Within r2SCAN+rVV10, the (001) face of AgInS2 (space group P-4m2) is found to have a specific surface energy of 0.41 J m⁻².

MgScCrS4 (space group Imma) was studied in r²SCAN, where its enthalpy of formation equals -1.63 eV/atom.

MgHfO3 (space group R3c) was studied in HSE06, where its calculated minimum vertical gap between the valence and conduction bands equals 6.93 eV, its ρ equals 7.33 g cm⁻³ and its E_compound − E_competing phases equals 29 meV per atom.

Within r2SCAN+rVV10, CsBe3Si5P9 (space group P2221) is found to have a mean atomic volume of 18.6 Å³/atom.

Within r²SCAN, LiCu3Cd6Ga4S14 (space group C2) is found to have a net magnetic moment μ of 0.00 μB per atom.

Within r²SCAN, BaSr3Ag4 (space group Pm) is found to have a net magnetic moment μ of 0.00 μB per atom.

Within HSE06 with spin-orbit coupling where it matters, averaged at 300 K, over all directions, MgCd2Se3 (space group Cmc21) (carriers: holes) is found to have a direction-averaged hole mass from HSE06 of 1.08 m₀.

The (112) face of Ta3VP4 (space group Pmm2) was studied in r²SCAN, where its specific surface energy equals 2.27 J m⁻².